DFT results

interstitial H near the interface of amorphous Al2O3 on amorphous SiO2, 3.5 Å into the amorphous SiO2 from interface 2, bonded to 1 O at charge +1, bonded to 2 Al at charge -1 by HSE06 (remark: one site in one model; not converged with the cell's size; its depth differs with its charge; this method missed its lab check) => effective U for charge state 0 -2.83 eV
OH-terminated amorphous Al2O3 (7.2 OH nm⁻²), reaction O-H* + MoO2Cl2 → O-MoO2Cl* + HCl at a full inhibitor layer of butyl(dimethylamino)dimethylsilane (bound by SiMe2(nBu)(NMe2) + H* → SiC6H15* + C2H7N; 2.7 per nm²), less one molecule per cell,, 1.11 nm² cell, gas at 10 Pa by transition-state theory on r2SCAN+rVV10 (remark: not checked against measurements; one patch of a glass that a learned potential made; the reference layer relaxed to a lower form; the slab has a lower form; with estimated vibrations) => Arrhenius activation energy of the surface reaction starting from the adsorbed state at 400 °C 0.82 eV, lg(A/s⁻¹) for the forward reaction of the adsorbed reactant, T = 400 °C 13.2, log10[k(400 °C)/s⁻¹] for the adsorbed precursor state reacting 7.1, common logarithm of the rate coefficient for the reverse process (per second) at 400 °C 9.9, log10 of the reaction probability at 400 °C -3.7
polar o-HfO2 with 6.25% of the cations replaced by Al and 1.56% of the O sites left vacant as compensation, stress-free, one quasi-random Hf30Al2O63 cell by r2SCAN+rVV10 (remark: not checked against measurements) => cell length a 5.223 angstrom, lattice parameter b 4.998 angstrom, c-axis lattice constant 5.033 angstrom
free-standing SnO2(101) thin film (rutile, P42/mnm, 6 cation layers), in-plane lattice relaxed, with areas as cut, bare by r2SCAN+rVV10 (remark: not checked against measurements) => mean interplanar spacing of cation planes 1 and 2 over both film surfaces, indexed from each surface inwards 2.638 angstrom, mean interplanar spacing of cation planes 2 and 3 over both film surfaces, indexed from each surface inwards 2.696 angstrom, mean interplanar spacing of cation planes 3 and 4 over both film surfaces, indexed from each surface inwards 2.676 angstrom